Computed values

Crystal & Symmetry & Case & Functional & Remark & Result & measured \\
\hline
Mg$_{6}$AgAl & I4/mmm, No. 139 & - & DFT-PBEsol & without LO-TO splitting & maximum zone-center phonon frequency (no LO-TO splitting) 269 cm-1 & - \\
HfZrSi2O8 & I-4 & - & DFT-PBEsol & - & reciprocal of the direction-averaged inverse hole effective mass 1.444 mₑ; highest Γ-point phonon frequency of the simulation cell 880.4 cm-1 & - \\
Ir$_{2}$CuZn$_{5}$ & I4/mmm, No. 139 & neutral Ir on the Cu site, 32-atom simulation cell, with respect to the elemental phases & DFT-HSE06 & doubtful: it includes the strain energy of another functional's geometry & formation energy E$_{f}$ -0.06 eV & - \\
WAlO4 & C2/m & Hf substituting for Al, 1 in 6 & DFT-PBEsol & doubtful: the moment doesn't fit the electron count, so bands are partly filled on this k-mesh & total spin magnetic moment of the cell 1.79 μB; largest single-site spin moment (m$_{max}$) 0.454 μB & - \\
AlAsSe$_{3}$ & C2/m, No. 12 & neutral vacant Al site, calculated in a cell of 30 atoms & r2SCAN+D3(BJ) & - & total spin magnetic moment of the cell 1 μB; largest single-site spin moment (m$_{max}$) 0.241 μB & - \\
Bi$_{2}$S$_{2}$Se & - & neutral Bi on the S site in a sheet, calculated in a cell of 35 atoms & DFT-PBEsol & doubtful & work function Φ 6.01 eV & - \\
CoCr$_{2}$Se$_{4}$ & C2/m, No. 12 & (110)-oriented surface, t$_{film}$ = 6.8 Å & DFT-r2SCAN & - & mean nearest-neighbour (NN) spacing 2.416 Å; slab thickness d between the centres of the outermost atoms 5.909 Å; min. internuclear distance 2.397 Å & - \\
MgAu$_{2}$F$_{8}$ & C2/m, No. 12 & substitutional S on the F site (site 1 of 3), 1 in every 24 substituted & rVV10 & - & theoretical maximum gap around the Fermi energy 0.382 eV; theoretical energy gap between occupied and unoccupied states 0.382 eV & - \\
CaCu4In & F-43m & neutral N interstitial, 24-atom cell & OFR2 & - & electronic DOS in a window of about ±0.4 eV centered on the Fermi energy 0.390 states/eV per atom & - \\
NbSe$_{2}$IBr & P$\bar{1}$, No. 2 & substitutional S on the I site, 1 in every 6 substituted & HSE06+D3(BJ) & - & theoretical maximum gap around the Fermi energy 0.935 eV; theoretical energy gap between occupied and unoccupied states 0.935 eV; total spin magnetic moment of the cell 1 μB; largest single-site spin moment (m$_{max}$) 0.502 μB & - \\
Fe$_{7}$Ga & I4/mmm, No. 139 & neutral vacant Fe site (site 3 of 3), 32-atom simulation cell, Ga-rich chemical potentials & DFT-r2SCAN & - & formation energy E$_{f}$ 1.71 eV & - \\
CsNaPtAs$_{2}$ & Cmcm, No. 63 & (100)-oriented surface, t$_{film}$ = 10.2 Å & HISS & - & theoretical lowest direct band-gap energy E$_{dir}$ 1.107 eV & - \\
chalcopyrite copper indium sulfide & I$\bar{4}$2d, No. 122 & substitutional Nb on the In site, 1 in every 8 substituted & DFT-HSE06 & doubtful: it includes the strain energy of another functional's geometry & substitution energy E$_{sub}$ 0.32 eV & - \\
Zr6In2N & Fm-3m & P substituting for N, 1 in 4 & DFT-r2SCAN & - & lattice constant a 9.087 Å; average of the 6 shortest interatomic distances from the doping site 2.489 Å; relative variation of the volume per atom 2.707 % & - \\
TaPt & Pmma, No. 51 & - & rev-vdW-DF2 & doubtful: it includes the strain energy of another functional's geometry & enthalpy of formation -0.68 eV atom⁻¹ & - \\
MgYScAl & F$\bar{4}$3m, No. 216 & substitutional Ca on the Y site, 1 in every 8 substituted & HSE12s & - & electronic DOS in a window of about ±0.4 eV centered on the Fermi energy 0.523 states/eV per atom & - \\
Si$_{2}$GeSn & Fmm2, No. 42 & (010)-oriented surface, 14.5 Å thick hydrogen-passivated film & PET-OMAD-S (machine-learned potential) & - & γ (relative to bulk and molecular H$_{2}$) 0.246 J/m² & - \\
Mn$_{3}$V$_{2}$PtC$_{2}$ & Cm, No. 8 & - & MACE-MPA-0 (machine-learned potential) & - & atomic volume 10.8 Å³ per atom & - \\
MnFe$_{8}$ & I4/mmm, No. 139 & (110)-oriented surface, t$_{film}$ = 5.9 Å & PBEsol+DMFT & - & largest screened d-shell local moment in the paramagnetic phase 2.111 μB; maximum instantaneous local moment of a d shell 2.588 μB & - \\
Ag$_{2}$CdGeS$_{4}$ & I$\bar{4}$2m, No. 121 & - & r2SCAN+rVV10 & - & atomic volume 22.7 Å³ per atom & - \\
ScWO$_{4}$ & Cmmm, No. 65 & - & DFT-r2SCAN & - & enthalpy of formation -2.85 eV atom⁻¹ & - \\
Co2NiAl5 & I4mm & (100) surface, 9.9 Å film & DFT-HSE06 & - & theoretical VBM–CBM gap 0.00 eV & - \\
Ti2NiAl & I4/mmm & neutral Al vacancy, 32-atom cell, from the pure elements & DFT-PBEsol & doubtful: it relaxed to a cell whose proportions differ from the given one's by over 8% & formation energy E$_{f}$ 3.40 eV & - \\
orthorhombic perovskite copper(II) selenite & - & - & HSE12 & doubtful & theoretical maximum gap around the Fermi energy 3.999 eV & CuSeO3 (phase not stated): band gap = 3.9 eV \\
Sc$_{6}$ZnSe$_{5}$ & C2/m, No. 12 & - & r2SCAN+SOC & - & electronic DOS in a window of about ±0.4 eV centered on the Fermi energy 0.391 states/eV per atom & - \\
Mg$_{7}$Sc & Fm$\bar{3}$m, No. 225 & neutral vacant Sc site, calculated in a cell of 64 atoms & DFT (LDA) & - & electronic DOS in a window of about ±0.4 eV centered on the Fermi energy 0.715 states/eV per atom & - \\
PdNi$_{3}$Ga$_{3}$Al & R3, No. 146 & neutral vacant Al site, calculated in a cell of 32 atoms & DFT-r2SCAN & - & electronic DOS in a window of about ±0.4 eV centered on the Fermi energy 0.454 states/eV per atom & - \\
Zr$_{2}$Ir$_{2}$Cu$_{2}$AlGa & P$\bar{4}$m2, No. 115 & - & DFT-r2SCAN & - & ρ$_{calc}$ 10.56 g/cm³; mean nearest-neighbour (NN) spacing 2.715 Å; average nearest-neighbor distance around Al (CN = 8) 2.712 Å; average nearest-neighbor distance around Ga (CN = 8) 2.734 Å & - \\
BaIr$_{2}$Ga$_{9}$ & P6/mmm, No. 191 & neutral Ba on the Ir site, calculated in a cell of 24 atoms & DFT-PBEsol & - & electronic DOS in a window of about ±0.4 eV centered on the Fermi energy 0.391 states/eV per atom & - \\
YVN$_{2}$ & P6$_{3}$/mmc, No. 194 & (11$\bar{2}$0)-oriented surface, t$_{film}$ = 7.7 Å & DFT-PBEsol & doubtful & surface formation energy 2.27 J/m² & - \\
Ta4W5Mo & P4/mmm & Zr substituting for Ta (site 1 of 2), 1 in 16 & r2SCAN+SOC & - & electronic DOS in a window of about ±0.4 eV centered on the Fermi energy 0.627 states/eV per atom & - \\
alpha-tungsten diphosphide & - & substitutional Cl on the P site (6-fold site), 1 in every 24 substituted & DFT-PBEsol & - & substitution energy E$_{sub}$ 2.48 eV & - \\